Hg2Ge2PAs3 in C2, monoclinic (+0.5% biaxial strain in the (001) plane) was studied in SG4, where its cell volume per atom equals 24 Å3/atom.

TiAu$_4$ in I4/m, No. 87 ((001)-plane biaxial strain: +2%) was studied in r2SCAN meta-GGA, where its cell volume per atom equals 17 Å3/atom.